Computed values

r²SCAN run on rhombohedral Rh3Sn4 in R-3m, #166 finished: E_f = -0.4 eV atom⁻¹
HSE06 run on orthorhombic Cu2SiO3 in Cmc21, #36 finished: E_f = -1.6 eV atom⁻¹
HSE06 run on monoclinic Ba8CuGa2 in C2/m, #12 (remark: doubtful: it includes the strain energy of another functional's geometry) finished: E_f = -0.1 eV atom⁻¹
GGA-PBEsol run on orthorhombic La3YBi3Sb in Amm2, #38 finished: E_f = -1.1 eV atom⁻¹
PET-OMat-S (machine-learned potential) run on monoclinic Rb3KZn2Pb2 in Pm, #6 finished: E_f = -0.1 eV atom⁻¹
vdW-DF-cx run on hexagonal TaIrCo in P63/mmc, #194 (remark: doubtful: it includes the strain energy of another functional's geometry) finished: E_f = -0.5 eV atom⁻¹
MACE-MPA-0 (machine-learned potential) run on monoclinic La3Li3Bi3Sb in Cc, #9 finished: E_f = -0.8 eV atom⁻¹
LDA run on NbRh in P21/m (remark: doubtful: it includes the strain energy of another functional's geometry) finished: E_f = -0.4 eV atom⁻¹
PET-OMat-S (machine-learned potential) run on KCl2 in C2/m finished: E_f = -1.5 eV atom⁻¹
r2SCAN+D3(BJ) run on monoclinic Pt4S3Se3Te2 in Cm, #8 finished: E_f = -0.4 eV atom⁻¹
vdW-DF-C09 run on cubic LiSr4Nb3O12 in Im-3m, #229 (remark: doubtful: it includes the strain energy of another functional's geometry) finished: E_f = -3.2 eV atom⁻¹
GGA-PBEsol run on LaLuTa2N4O2 in Fmm2 finished: E_f = -2.0 eV atom⁻¹
WC run on TiCoAl2 in R-3m (remark: doubtful: it includes the strain energy of another functional's geometry) finished: E_f = -0.2 eV atom⁻¹
HSE06 run on hexagonal RuCo4Cu9 in P-6m2, #187 (remark: doubtful) finished: E_f = 0.1 eV atom⁻¹
GGA-PBEsol run on tetragonal Sc5RhAg4 in P4/mmm, #123 finished: E_f = -0.4 eV atom⁻¹
MACE-MPA-0 (machine-learned potential) run on tetragonal Sc5Ag4Zn in P4/mmm, #123 finished: E_f = -0.3 eV atom⁻¹
LDA run on tetragonal LaAg8Zn4 in I4/mmm, #139 (remark: doubtful: it includes the strain energy of another functional's geometry) finished: E_f = -0.1 eV atom⁻¹
HSE06 run on tetragonal W2Al5 in P4/mbm, #127 (remark: doubtful: it includes the strain energy of another functional's geometry) finished: E_f = -0.1 eV atom⁻¹
BEEF-vdW run on monoclinic FeNb2S6 in Cm, #8 finished: E_f = -0.9 eV atom⁻¹
r²SCAN run on triclinic Mg2AgPd3Al4 in P1, #1 finished: E_f = -0.5 eV atom⁻¹
HSE06 run on Y2Cu3Ga2 in C2/m finished: E_f = -0.5 eV atom⁻¹
MS-PBEl run on monoclinic AuPS2 in Pm, #6 (remark: doubtful: it includes the strain energy of another functional's geometry) finished: E_f = -0.1 eV atom⁻¹
PBEsol+D3(BJ) run on RbSnCl2I in P21/m (remark: doubtful: it includes the strain energy of another functional's geometry) finished: E_f = -1.4 eV atom⁻¹
optB88-vdW run on monoclinic Hf7TiSn4 in C2/m, #12 (remark: doubtful: it includes the strain energy of another functional's geometry) finished: E_f = -0.2 eV atom⁻¹
PET-OMAD-S (machine-learned potential) run on monoclinic Mg2Hg3Zn2Te7 in Cm, #8 finished: E_f = -0.4 eV atom⁻¹
LDA run on TaCo2Al in Fm-3m (remark: doubtful: it includes the strain energy of another functional's geometry) finished: E_f = -0.5 eV atom⁻¹
GGA-PBEsol run on La2Co4SiGeN2 in Amm2 finished: E_f = -0.8 eV atom⁻¹
r²SCAN run on tetragonal CaLaSe2 in P4/mmm, #123 finished: E_f = -2.2 eV atom⁻¹
r²SCAN run on monoclinic Sc4Ag2ZnCd in C2/m, #12 finished: E_f = -0.3 eV atom⁻¹
HSE06 run on CaRhPtGa2 in P4/nmm (remark: doubtful: it includes the strain energy of another functional's geometry) finished: E_f = -0.9 eV atom⁻¹
GGA-PBEsol run on orthorhombic Cu2HgGeTe4 in Pmn21, #31 finished: E_f = -0.1 eV atom⁻¹
r2SCAN+D3(BJ) run on rhombohedral Ru3PtGa4 in R-3m, #166 (remark: doubtful: it includes the strain energy of another functional's geometry) finished: E_f = -0.5 eV atom⁻¹